[r²SCAN-D4//ωB97X-D3(BJ)] gaseous Nb(O)H⁻, quartet, anion of: hydridooxoniobium (remark: the doublet is spin-contaminated, so the true gap may differ much; a ground state's spin is unsure): electronic energy of the doublet relative to the quartet = 0.14 eV
[B3LYP-D4/C-PCM] the aqueous cleavage of the Hf-N bond of Hf(OH)3-NHHf(OH)3 (a cluster model of the oxidised surface of a nitride of Hf) by OH⁻, 3 further explicit waters, etchant at 1 mol/L, hydrolysis (remark: this method missed its lab check; the metal has fewer neighbors than in many solids, so may react far more easily than its film; the metal may hold too few waters; ωB97M-V's barriers on metals are below measured ones; forms with a further bridge, which can be much lower, were left out): free energy difference at 25 °C between the two points that fix the ωB97M-V barrier (upper minus lower) = 36.1 kJ/mol
[r²SCAN+rVV10//rev-vdW-DF2] NH2 on NiAl(110) with mixed Al/Ni termination, periodic surface cell of 0.94 square nanometres (remark: not checked against measurements; the surface itself rearranges): E_form per adsorbate (mean, 10.7 nm⁻², reference states NH3(g), H2(g)) = -0.38 eV, E_form per adsorbate (mean, 12.8 nm⁻², reference states NH3(g), H2(g)) = -0.23 eV
[rev-vdW-DF2] cyclo[CH2CH2CH2CH2CH2CH2CH2CH2] adsorbate on the Si-terminated IrSi(011) facet (axes b < a < c): max. C-C bond length (adsorbate) = 1.54 Å
[PBE0-D3(BJ)//ωB97X-D3(BJ)] gas-phase ion-pair formation e⁻ + Ir(allyl)(CO)2 → Ir(CO)2⁻ + allyl⁺ + e⁻ (remark: not checked against measurements): reaction threshold energy from thermochemistry at 0 K = 9.60 eV
[DD-PBE0 on HSE06 geometries] anatase TiO2 (I41/amd), Ge on Ti's site, charge +1, spin 1/2, about Cs symmetry: sum of Ge atomic spin populations = -0.01 electrons, sum of O atomic spin populations = 1.05 electrons, sum of Ti atomic spin populations = -0.04 electrons
[HSE06 ΔSCF on r²SCAN geometries] amorphous InGaZnO4 of low density (4.75 g/cm³), O atom (neighbours Ga at 1.85 Å (which has 4 O), Zn at 2.00 Å (4 O), In at 2.11 Å (5 O)), defect-free, quenched sample 1 (remark: not checked against measurements; a learned potential made the glass): O 1s XPS binding energy shift vs. the mean over O atoms in the defect-free film = -0.12 eV
[B2GP-PLYP-D3(BJ)//ωB97X-D3(BJ)] gas-phase dissociative electron attachment e⁻ + Me2NNH2 → NMe2⁻ + NH2, parent molecule: 1,1-dimethylhydrazine (remark: not checked against measurements): reaction threshold energy from thermochemistry at 0 K = 2.03 eV
[scalar-relativistic r²SCAN] Na–Sr pair (neutral atoms, isolated), lowest electronic state found, head-on collision, vs. center-of-mass energy (remark: not checked against measurements): internuclear separation at closest approach for E = 1 eV = 2.595 Å, internuclear separation at closest approach for E = 3 eV = 2.087 Å, internuclear separation at closest approach for E = 10 eV = 1.634 Å, internuclear separation at closest approach for E = 30 eV = 1.299 Å, internuclear separation at closest approach for E = 100 eV = 0.950 Å, internuclear separation at closest approach for E = 300 eV = 0.700 Å
[PBE0-D3(BJ)/SMD//B3LYP-D4] the aqueous oxidation of the Si-Si bond of Si(OH)3-SiH3 (a cluster model of silicon) by H2O2, 3 further explicit waters, etchant at 1 mol/L, multistep oxidation (remark: this method missed its lab check): ΔG‡ at 25 °C (maximum rise in G from the reactants or any prior minimum) = 88.9 kJ/mol, log10 of the Eyring rate constant per bond (s⁻¹) at 25 °C and 1 M etchant = -2.8
[scalar-relativistic r²SCAN] Se–W pair (neutral atoms, isolated), unrestricted formalism, lowest electronic state obtained: ⟨S²⟩ value at R = 1.4 Å = 1.01, ⟨S²⟩ value at R = 1.5 Å = 1.01, ⟨S²⟩ value at R = 1.6 Å = 1.01, ⟨S²⟩ value at R = 1.8 Å = 1.01, ⟨S²⟩ value at R = 2 Å = 1.01, ⟨S²⟩ value at R = 2.2 Å = 6.10
[HSE06 on r²SCAN geometries] amorphous In-Ga-Zn oxide (In:Ga:Zn = 2:1:1), In atom (bonded to 6 O; 3.81 Å from the defect) at an O vacancy holding two H (charge +2; as one H on metal and a hydroxyl; the missing O was bonded to 1 In, 1 Ga and 1 Zn; nearest metals Ga at 1.8 Å, Zn at 2.1 Å, In at 2.1 Å, Ga at 3.0 Å and Zn at 3.6 Å) (remark: such values missed their lab check, which had only other elements; a learned potential made the glass; includes a lasting rearrangement of the glass; the sign means little, as η is near 1): ¹¹⁵In nuclear quadrupole coupling constant (C_Q) = 94 MHz
[harmonic transition-state theory on optB88-vdW//rev-vdW-DF2] the reaction cyclo[CCCH2CH2CHCHCH2CH]* + O* → cyclo[CCCH2CHCHCHCH2CH]* + OH* on Rh(211) (remark: the same calculation in rev-vdW-DF2 missed its lab check on barriers): log10 of the forward rate constant in site⁻¹ s⁻¹ at 200 °C and unit coverages = -1.6, log10 of the forward rate constant in site⁻¹ s⁻¹ at 300 °C and unit coverages = 1.0, log10 of the forward rate constant in site⁻¹ s⁻¹ at 400 °C and unit coverages = 2.8, common logarithm of the rate constant of the back reaction in s⁻¹ per site, at 300 °C and unit coverages = -1.0
[PBEsol (partly with r²SCAN force constants) + T-matrix] zinc-blende BP, magnesium on the boron site, defect charge of -1 (remark: not checked against measurements): frequency of resonant phonon scattering = 3.8 THz
[PBE0-D3(BJ)//ωB97X-D3(BJ)] OH⁻ + AlF(OH) fragmentation channel in DEA to gaseous AlF(OH)2 (remark: not checked against measurements): reaction threshold energy from thermochemistry at 0 K = 3.66 eV
[r²SCAN+rVV10] metal-ferroelectric-metal stack of (001)-oriented P4mm BaTiO3 and Au(001) electrodes at zero bias, 17 cation planes thick, ending in BaO, fcc Au strained to fit the film, abrupt single-domain model (remark: not checked against measurements): out-of-plane electric field E_film (negative if opposed to the polarization P) = -1.5 MV/cm
[LAK on r²SCAN geometries] amorphous InGaZnO_x (In/Ga/Zn molar ratio 2/3/1), In atom (with a share of the trapped electrons; neighbours O at 2.12, 2.15, 2.23 and 2.42 Å; nearest metal In at 2.95 Å; 1.82 Å from the defect) at an O vacancy holding one H (charge -1; as H on metal; the missing O was bonded to 2 In, 1 Ga and 1 Zn; nearest metals In at 1.5 Å, In at 1.8 Å, In at 2.6 Å, In at 2.8 Å and Ga at 3.4 Å) (remark: such values missed their lab check, which had only other elements; a learned potential made the glass; metals trap two of the electrons, and in HSE06 such forms are almost never as stable as charge +1): ¹¹⁵In nuclear quadrupole coupling constant (C_Q) = 238 MHz, electric field gradient asymmetry parameter = 0.66
[rev-vdW-DF2//r²SCAN+rVV10] Si(111):F (1 F per top Si), etch step (*Si)SiF3 + H2O(g) → *SiH + SiF3(OH)(g) (H2O breaking the last Si-Si back bond; once the site has reacted with 2 F2), lateral cell size: 1.15 nm² (remark: r2SCAN+rVV10 missed its lab check on barriers; an adsorbed atom starts beneath the surface; other bonds change too): activation energy Ea with respect to the adsorbed reactant state = 0.50 eV, transition state energy ETS referenced to the free reactants = 0.13 eV, overall barrier height (greatest energy of any state above any preceding one, desorption steps included) = 0.56 eV
[ωB97M-V//ωB97X-D3(BJ)] gas-phase reaction e + CoH2Cl → CoHCl⁺ + H + 2e with rearrangement of the fragment ion (remark: not checked against measurements; unsure, as CCSD(T) disagrees; a ground state's spin is unsure; a species has a lower, rearranged form): reaction threshold energy from thermochemistry at 0 K = 9.17 eV
[r²SCAN+rVV10] pristine TiN(100), reaction BuNH2 → C4H10N* + H* (by C-H scission, on the surface's metal atoms; BuNH2 = butylamine), 1.16 nm² periodic slab model: Bader charge of the reacting Ti atom at the transition state = 1.85 e, Bader charge of the reacting C atom at the transition state = -0.23 e, Bader charge of the reacting H atom at the transition state = -0.23 e
[rev-vdW-DF2] solid Ti(C6H6NO)2(NMe2)2 (C6H6NO has SMILES Cc1cccc([O-])n1), molecular crystal, space group P-1, Z = 2 in the primitive cell: average Ti-O bond distance = 2.031 Å, average Ti-N bond distance = 2.095 Å, shortest non-bonded C...H distance between molecules = 2.54 Å, shortest non-bonded O...H distance between molecules = 2.46 Å, shortest intermolecular hydrogen–hydrogen contact distance = 2.26 Å
[PBE0-D3(BJ)] gas-phase reaction SnMe(OH)3 → Sn(OH)3 + Me: R(Sn-C_LG) in the reactant, LG = leaving group = 2.110 Å, summed Wiberg-Mayer bond order to the departing ligand = 0.87, inverse compliance constant of the breaking bond = 232 N/m, Σq_Bader over the atoms of the leaving ligand, reactant state = -0.28 e, De (frozen fragment geometries) = 330 kJ/mol
[r²SCAN on HSE06 geometries] GaN, complex of a nitrogen self-interstitial and boron on the gallium site, defect charge +1, total spin 1, approximate point group Cs: sum of B atomic spin populations = 0.05 electrons, sum of Ga atomic spin populations = 0.12 electrons, sum of N atomic spin populations = 1.83 electrons
[r²SCAN on PBEsol geometries] W (No. 229), H atoms dispersed at random in the lattice interstices, concentration of 12.0 per 100 host sites: rough proportion of the projected density of states (PDOS) at the Fermi energy due to tungsten = 100 %, rough proportion of the projected density of states (PDOS) at the Fermi energy due to hydrogen = 0.0 %